Simulation summary

bare Al(111) surface, ordered monolayer of the thiol C6H5F9S (R-SH → RS* + ½ H2, R = 1H,1H,2H,2H-perfluorohexyl), molecular coverage 3.63 nm⁻², 1 per periodic cell; r2SCAN+rVV10 on rev-vdW-DF2 geometries (remark: not checked against measurements; a thicker slab binds a little more weakly); reaction energy per molecule relative to the uncoated surface and gas-phase molecules (negative = favorable): -1.75 eV
bare W(110) surface, ordered monolayer of the thiol C11H25NS (R-SH → RS* + ½ H2, R = 11-aminoundecyl), molecular coverage 3.54 nm⁻², 1 per periodic cell; r2SCAN+rVV10 on rev-vdW-DF2 geometries (remark: not checked against measurements); reaction energy per molecule relative to the uncoated surface and gas-phase molecules (negative = favorable): -3.55 eV; work function of the unfunctionalized surface: 5.02 eV
bare Ir(111) surface, ordered monolayer of the thiol C12H10S (R-SH → RS* + ½ H2, R = biphenyl-4-yl), molecular coverage 5.24 nm⁻², 2 per periodic cell; optB88-vdW on rev-vdW-DF2 geometries (remark: not checked against measurements; a thicker slab probably binds a little more strongly); reaction energy per molecule relative to the uncoated surface and gas-phase molecules (negative = favorable): -2.01 eV
OH-terminated 4H-SiC(0001), one OH per outermost Si atom, ordered monolayer of the silanetriol C4H12O3Si (O-H* + R-Si(OH)3 → O-Si(OH)2R* + H2O, R = butyl), molecular coverage 4.07 nm⁻², 1 per periodic cell; BEEF-vdW on rev-vdW-DF2 geometries (remark: not checked against measurements; on the hexagonally stacked one of this polytype's two terraces; the silanes aren't cross-linked); reaction energy per molecule relative to the uncoated surface and gas-phase molecules (negative = favorable): -0.17 eV
hydroxylated m-ZrO2(-111), 4.5 bridging OH groups per nm², ordered monolayer of the silanetriol C18H40O3Si (O-H* + R-Si(OH)3 → O-Si(OH)2R* + H2O, R = octadecyl), molecular coverage 2.25 nm⁻², 1 per periodic cell; rev-vdW-DF2 (remark: not checked against measurements; the silanes aren't cross-linked; protons moved, so the layer isn't quite the equation's product; includes a rearrangement of the surface); reaction energy per molecule relative to the uncoated surface and gas-phase molecules (negative = favorable): -2.83 eV; area-normalized reaction energy with respect to the uncoated substrate and the vapor (negative values favorable): -6.4 eV/nm²
bare tetragonal SrTiO3(001), SrO-ended, ordered monolayer of the carboxylic acid C19H38O2 (R-COOH → RCOO* + H*, R = octadecyl, H* on a surface anion), molecular coverage 4.95 nm⁻², 3 per periodic cell; r2SCAN+rVV10 on rev-vdW-DF2 geometries (remark: not checked against measurements); reaction energy per molecule relative to the uncoated surface and gas-phase molecules (negative = favorable): -3.63 eV
Si(111), with one OH on each top Si atom, ordered monolayer of the aminosilane C10H17NSi (O-H* + R-SiMe2(NMe2) → O-SiMe2R* + HNMe2, R = phenyl), molecular coverage 2.61 nm⁻², 2 per periodic cell; optB88-vdW on rev-vdW-DF2 geometries (remark: not checked against measurements); reaction energy per molecule relative to the uncoated surface and gas-phase molecules (negative = favorable): -1.16 eV
clean GaN(10-10), ordered monolayer of the sulfonic acid C4H10O3S (R-SO3H → RSO3* + H*, R = butyl, H* on a surface anion), molecular coverage 3.04 nm⁻², 1 per periodic cell; BEEF-vdW on rev-vdW-DF2 geometries (remark: not checked against measurements); reaction energy per molecule relative to the uncoated surface and gas-phase molecules (negative = favorable): -3.79 eV
bare rutile TiO2(110), ordered monolayer of the phosphonic acid C10H6F17O3P (R-PO(OH)2 → RPO3H* + H*, R = 1H,1H,2H,2H-perfluorodecyl, H* on a surface anion), molecular coverage 3.49 nm⁻², 2 per periodic cell; BEEF-vdW on rev-vdW-DF2 geometries (remark: not checked against measurements; sensitive to the slab's thickness); reaction energy per molecule relative to the uncoated surface and gas-phase molecules (negative = favorable): -2.32 eV
bare Pt(111), ordered monolayer of the amine C8H19N (R-NH2 → RNH2*, R = octyl), 3.75 molecules per nm², 1 per cell; r2SCAN+rVV10 on rev-vdW-DF2 geometries (remark: not checked against measurements); reaction energy per molecule relative to the uncoated surface and gas-phase molecules (negative = favorable): -1.89 eV; work function of the unfunctionalized surface: 5.85 eV
bare Ag(111), ordered monolayer of the phosphonic acid C11H25O3P (R-PO(OH)2 → RPO3H* + ½ H2, R = undecyl), 3.47 molecules per nm², 1 per cell; rev-vdW-DF2 (remark: not checked against measurements); reaction energy per molecule relative to the uncoated surface and gas-phase molecules (negative = favorable): -1.89 eV; area-normalized reaction energy with respect to the uncoated substrate and the vapor (negative values favorable): -6.6 eV/nm²; work function of the unfunctionalized surface: 4.81 eV
bare Rh(111) surface, ordered monolayer of the amine C10H6F17N (R-NH2 → RNH2*, R = 1H,1H,2H,2H-perfluorodecyl), molecular coverage 2.3 nm⁻², 1 per periodic cell; optB88-vdW on rev-vdW-DF2 geometries (remark: not checked against measurements); reaction energy per molecule relative to the uncoated surface and gas-phase molecules (negative = favorable): -2.36 eV
clean RuAl(110), ordered monolayer of the alkyne C14H26 (R-C≡CH → RCC* + ½ H2, R = dodecyl), molecular coverage 3.99 nm⁻², 1 per periodic cell; rev-vdW-DF2 (remark: not checked against measurements; r2SCAN+rVV10's magnetism here may be an artefact); reaction energy per molecule relative to the uncoated surface and gas-phase molecules (negative = favorable): -3.22 eV; area-normalized reaction energy with respect to the uncoated substrate and the vapor (negative values favorable): -12.8 eV/nm²; work function of the unfunctionalized surface: 4.97 eV
bare monoclinic WO3(001), ordered monolayer of the carboxylic acid C7H5F9O2 (R-COOH → RCOO* + H*, R = 1H,1H,2H,2H-perfluorohexyl, H* on a surface anion), 1.84 molecules per nm², 1 per cell; BEEF-vdW on rev-vdW-DF2 geometries (remark: not checked against measurements; protons moved, so the layer isn't quite the equation's product); reaction energy per molecule relative to the uncoated surface and gas-phase molecules (negative = favorable): -1.29 eV
bare Ni(111) surface, ordered monolayer of the alkyne C14H26 (R-C≡CH → RCC* + ½ H2, R = dodecyl), molecular coverage 5.5 nm⁻², 2 per periodic cell; rev-vdW-DF2 (remark: not checked against measurements); reaction energy per molecule relative to the uncoated surface and gas-phase molecules (negative = favorable): -2.76 eV; area-normalized reaction energy with respect to the uncoated substrate and the vapor (negative values favorable): -15.1 eV/nm²; work function of the unfunctionalized surface: 5.37 eV
bare NiAl(110), ordered monolayer of the carboxylic acid C12H24O2 (R-COOH → RCOO* + ½ H2, R = undecyl), 4.33 molecules per nm², 1 per cell; r2SCAN+rVV10 on rev-vdW-DF2 geometries (remark: not checked against measurements); reaction energy per molecule relative to the uncoated surface and gas-phase molecules (negative = favorable): -2.34 eV; work function of the unfunctionalized surface: 4.90 eV
bare rutile SnO2(110), ordered monolayer of the phosphonic acid C12H24F3O3P (R-PO(OH)2 → RPO3H* + H*, R = 12,12,12-trifluorododecyl, H* on a surface anion), molecular coverage 4.66 nm⁻², 2 per periodic cell; r2SCAN+rVV10 on rev-vdW-DF2 geometries (remark: not checked against measurements; sensitive to the slab's thickness; not every molecule is bonded to the surface); reaction energy per molecule relative to the uncoated surface and gas-phase molecules (negative = favorable): -3.83 eV
bare Au(111) surface, ordered monolayer of the thiol C11H24OS (R-SH → RS* + ½ H2, R = 11-hydroxyundecyl), molecular coverage 5.49 nm⁻², 2 per periodic cell; r2SCAN+rVV10 on rev-vdW-DF2 geometries (remark: not checked against measurements; without the metal adatoms that real thiolates bind; without the herringbone reconstruction); reaction energy per molecule relative to the uncoated surface and gas-phase molecules (negative = favorable): -1.51 eV
clean AlN(10-10), ordered monolayer of the carboxylic acid C19H38O2 (R-COOH → RCOO* + H*, R = octadecyl, H* on a surface anion), molecular coverage 4.32 nm⁻², 2 per periodic cell; optB88-vdW on rev-vdW-DF2 geometries (remark: not checked against measurements); reaction energy per molecule relative to the uncoated surface and gas-phase molecules (negative = favorable): -6.14 eV
bare β-Ga2O3(010), ordered monolayer of the alcohol C10H5F17O (R-OH → RO* + H*, R = 1H,1H,2H,2H-perfluorodecyl, H* on a surface anion), 2.91 molecules per nm², 2 per cell; optB88-vdW on rev-vdW-DF2 geometries (remark: not checked against measurements; the uncoated surface has a lower, rebuilt form); reaction energy per molecule relative to the uncoated surface and gas-phase molecules (negative = favorable): -3.18 eV
bare Nb(110) surface, ordered monolayer of the phosphonic acid C4H11O3P (R-PO(OH)2 → RPO3H* + ½ H2, R = butyl), molecular coverage 4.34 nm⁻², 1 per periodic cell; r2SCAN+rVV10 on rev-vdW-DF2 geometries (remark: not checked against measurements); reaction energy per molecule relative to the uncoated surface and gas-phase molecules (negative = favorable): -3.60 eV; work function of the unfunctionalized surface: 4.68 eV
bare Mo(110) surface, ordered monolayer of the thiol C7H8S (R-SH → RS* + ½ H2, R = benzyl), molecular coverage 4.77 nm⁻², 2 per periodic cell; optB88-vdW on rev-vdW-DF2 geometries (remark: not checked against measurements); reaction energy per molecule relative to the uncoated surface and gas-phase molecules (negative = favorable): -2.87 eV
H-passivated diamond(111) surface, with every outermost C atom capped by one H, ordered monolayer of the alkyne C6H10 (C-H* + R-C≡CH → C-CH=CHR*, R = butyl), molecular coverage 3.65 nm⁻², 1 per periodic cell; BEEF-vdW on rev-vdW-DF2 geometries (remark: not checked against measurements); reaction energy per molecule relative to the uncoated surface and gas-phase molecules (negative = favorable): -1.12 eV
bare Co(0001) surface, ordered monolayer of the carboxylic acid C19H38O2 (R-COOH → RCOO* + ½ H2, R = octadecyl), molecular coverage 4.76 nm⁻², 1 per periodic cell; r2SCAN+rVV10 on rev-vdW-DF2 geometries (remark: not checked against measurements); reaction energy per molecule relative to the uncoated surface and gas-phase molecules (negative = favorable): -2.55 eV; work function of the unfunctionalized surface: 5.12 eV
clean MgO(100), ordered monolayer of the phosphonic acid C6H7O3P (R-PO(OH)2 → RPO3H* + H*, R = phenyl, H* on a surface anion), molecular coverage 4.55 nm⁻², 2 per periodic cell; rev-vdW-DF2 (remark: not checked against measurements; protons moved, so the layer isn't quite the equation's product; the molecules pull a cation off the surface, and may etch it); reaction energy per molecule relative to the uncoated surface and gas-phase molecules (negative = favorable): -2.87 eV; area-normalized reaction energy with respect to the uncoated substrate and the vapor (negative values favorable): -13.1 eV/nm²
pristine α-Al2O3(1-102), ordered monolayer of the carboxylic acid C11H5F17O2 (R-COOH → RCOO* + H*, R = 1H,1H,2H,2H-perfluorodecyl, H* on a surface anion), molecular coverage 2.74 nm⁻², 2 per periodic cell; optB88-vdW on rev-vdW-DF2 geometries (remark: not checked against measurements); reaction energy per molecule relative to the uncoated surface and gas-phase molecules (negative = favorable): -4.28 eV
bare Re(0001) surface, ordered monolayer of the thiol C12H26S (R-SH → RS* + ½ H2, R = dodecyl), molecular coverage 4.36 nm⁻², 2 per periodic cell; r2SCAN+rVV10 on rev-vdW-DF2 geometries (remark: not checked against measurements); reaction energy per molecule relative to the uncoated surface and gas-phase molecules (negative = favorable): -3.21 eV; work function of the unfunctionalized surface: 5.17 eV
clean TiC(100), ordered monolayer of the carboxylic acid C5H10O2 (R-COOH → RCOO* + ½ H2, R = butyl), molecular coverage 5.36 nm⁻², 1 per periodic cell; optB88-vdW on rev-vdW-DF2 geometries (remark: not checked against measurements); reaction energy per molecule relative to the uncoated surface and gas-phase molecules (negative = favorable): -1.53 eV
hydroxylated wurtzite ZnO(0001), with 5.6 bridging OH per nm², ordered monolayer of the aminosilane C12H29NSi (O-H* + R-SiMe2(NMe2) → O-SiMe2R* + HNMe2, R = octyl), molecular coverage 2.22 nm⁻², 2 per periodic cell; BEEF-vdW on rev-vdW-DF2 geometries (remark: not checked against measurements; the polar slab has an unscreened field); reaction energy per molecule relative to the uncoated surface and gas-phase molecules (negative = favorable): -1.14 eV
bare Ta(110) surface, ordered monolayer of the thiol C11H24OS (R-SH → RS* + ½ H2, R = 11-hydroxyundecyl), molecular coverage 5.21 nm⁻², 2 per periodic cell; BEEF-vdW on rev-vdW-DF2 geometries (remark: not checked against measurements); reaction energy per molecule relative to the uncoated surface and gas-phase molecules (negative = favorable): -2.94 eV; work function of the unfunctionalized surface: 5.01 eV
bare ZrN(100), ordered monolayer of the thiol C18H38S (R-SH → RS* + ½ H2, R = octadecyl), 4.77 molecules per nm², 1 per cell; r2SCAN+rVV10 on rev-vdW-DF2 geometries (remark: not checked against measurements); reaction energy per molecule relative to the uncoated surface and gas-phase molecules (negative = favorable): -3.45 eV; work function of the unfunctionalized surface: 2.29 eV
bare Cu(110) surface, ordered monolayer of the thiol C8H18S (R-SH → RS* + ½ H2, R = octyl), molecular coverage 3.72 nm⁻², 1 per periodic cell; rev-vdW-DF2 (remark: not checked against measurements; without the metal adatoms that real thiolates bind; a thicker slab binds a little more weakly); reaction energy per molecule relative to the uncoated surface and gas-phase molecules (negative = favorable): -2.04 eV; area-normalized reaction energy with respect to the uncoated substrate and the vapor (negative values favorable): -7.6 eV/nm²